SrAl<sub>2</sub>O<sub>4</sub> (strontium monoaluminate) (space group P6<sub>3</sub>) by DFT (r2SCAN) => incompressibility 88 GPa
Ga<sub>3</sub>Pd<sub>4</sub>Ba<sub>2</sub>Si (space group P-4m2) by DFT (r2SCAN) => average QTAIM atomic volume of Ba 24.7 Å3, average QTAIM atomic volume of Pd 22.6 Å3, average QTAIM atomic volume of Ga 17.3 Å3, average QTAIM atomic volume of Si 18.1 Å3
Zn<sub>2</sub>Au<sub>3</sub>Ag<sub>3</sub> (space group Cmcm) by DFT (r2SCAN) => mean interband ε″ (800–2500 nm) 48
Au<sub>2</sub>Pd<sub>3</sub>La<sub>3</sub> (space group P-62m) by DFT (r2SCAN) => cell volume per atom 23.6 A^3/atom
ordered Li<sub>2</sub>Se<sub>0.8</sub>S<sub>0.2</sub> (space group R-3m) by DFT (r2SCAN) => splitting of the top two valence bands 0.00 eV
Ga<sub>2</sub>RuNiY (space group I-4m2) by DFT (r2SCAN) => DOS at E<sub>F</sub> 0.52 per eV per atom
Ag<sub>5</sub>Sc<sub>4</sub>Y (space group P4/mmm) by DFT (r2SCAN) => real part of the dielectric function at 633 nm -2.4, imaginary permittivity ε″ at 633 nm 6.8
GaNi<sub>4</sub>Ti (space group C2/m) by DFT (r2SCAN) => interband ε<sub>2</sub> at 0.5 eV 70, interband ε<sub>2</sub> at 0.75 eV 56, interband ε<sub>2</sub> at 1 eV 37, interband ε<sub>2</sub> at 1.25 eV 31, interband ε<sub>2</sub> at 1.5 eV 23, interband ε<sub>2</sub> at 2 eV 22
BiSr<sub>2</sub>Sb<sub>2</sub> (space group Immm) by r²SCAN+rVV10 => cell volume per atom 33.2 A^3/atom
Y6Ni2Ge (space group Immm) by DFT (r2SCAN) => DOS at E<sub>F</sub> 0.92 per eV per atom
KTl2Sb (space group Cmcm) by r²SCAN+rVV10 => reflectance at 450 nm 56 %, reflectance at 550 nm 49 %, reflectance at 633 nm 45 %, reflectance at 650 nm 44 %
Be<sub>2</sub>NpSi<sub>2</sub> (space group P4/nmm) by DFT (r2SCAN) => maximum ρλ over the transport axes 40.2 ×10⁻¹⁶ Ω m², transport spin polarization P<sub>t</sub> -17 %
PtK<sub>3</sub>O<sub>2</sub> (space group Pnnm) by DFT (r2SCAN) => K 3p electron count per atom (filled states) 5.9, occupied K 3p band center relative to the valence band maximum -14.55 eV, Pt 5d electron count per atom (filled states) 8.6, occupied Pt 5d band center relative to the valence band maximum -2.61 eV, O 2p electron count per atom (filled states) 5.1, occupied O 2p band center relative to the valence band maximum -3.35 eV
IrLa<sub>4</sub>S<sub>3</sub> (space group I4/mmm) by r²SCAN+rVV10 => interband ε<sub>2</sub> at 3 eV 11, interband ε<sub>2</sub> at 5 eV 7.3
In<sub>3</sub>La<sub>4</sub>Si (space group Pmm2) by DFT (r2SCAN) => ΔE<sub>f</sub> -0.66 eV atom⁻¹
La<sub>5</sub>Ge<sub>6</sub> (space group Cmmm) by DFT (r2SCAN) => logarithmic volume derivative of the magnetic moment -3.15, inverse volume compressibility 67.4 GPa
SbOCl (antimony(III) oxychloride) (space group P2<sub>1</sub>/c) by r²SCAN + SOC => VB spin splitting 0.00 meV, coefficient α of the SOC-induced valence-band spin splitting 0.00 eV Å, spin splitting Δ<sub>CB</sub> 0.00 meV, CB spin-splitting coefficient α 0.00 eV Å
RuBi<sub>2</sub>Ba<sub>3</sub>O<sub>9</sub> (space group P-1) by DFT (r2SCAN) => max. atomic-sphere spin moment m<sub>s</sub> 1.62 μ_B
C<sub>6</sub>H<sub>4</sub>O<sub>2</sub>N<sub>2</sub> (space group P-1) by r²SCAN+rVV10 => density of states effective mass for electrons 3.2 m_e, conduction band effective density of states N<sub>c</sub> at 300 K 1.4e+20 cm⁻³, gap to the next-higher conduction band 0.18 eV, hole mass 12 m_e, valence band DOS mass 12 m_e, effective DOS N<sub>v</sub> (T = 300 K) 1.1e+21 cm⁻³
CrYS<sub>3</sub> (space group Pnma) by r²SCAN shifted to the HSE06 gap => refractive index extrapolated to infinite wavelength 3.09, electronic contribution to the dielectric constant 9.55, n at 589 nm 3.77, static electronic birefringence 0.218, birefringence (λ = 589 nm) 0.556, direct-transition absorption onset at α = 1 × 10⁴ cm⁻¹ 1.72 eV
Ru<sub>2</sub>Yb<sub>5</sub>O<sub>12</sub> (space group C2/m) by DFT (r2SCAN) => ΔE<sub>f</sub> -2.72 eV atom⁻¹
LaTe3 (space group Cmcm) by r²SCAN+rVV10 => avg. Bader charge (La) 1.67 e, avg. Bader charge (Te) -0.56 e
Zn<sub>2</sub>Rh<sub>3</sub>Ti (space group Cmmm) by DFT (r2SCAN) => maximum ρλ over the transport axes 23.5 ×10⁻¹⁶ Ω m²
Co<sub>4</sub>TaYB<sub>4</sub> (space group P4/mmm) by DFT (r2SCAN) => smallest boron–boron separation d<sub>min</sub> 1.86 Å, nearest-neighbour Co–B distance 1.98 Å, nearest-neighbour Ta–B distance 2.61 Å, nearest-neighbour Y–B distance 2.83 Å